Simulation summary

| Compound | Space group | Functional | Result |
|---|---|---|---|
| RhPdPtSn intermetallic | #216 | r²SCAN | ε′(633 nm) -0.77; imaginary part of the dielectric function at 633 nm 20 |
| K$_{2}$SeI$_{6}$ | #87 | r2SCAN+rVV10 | volume 39 A^3/atom |
| K2ZnBr4 | P21 | HSE06 | calculated E$_{g}$ 5.0 eV |
| K2MnO4 | Pnma | r2SCAN+U | effective mass of electrons 4.40 m_0 |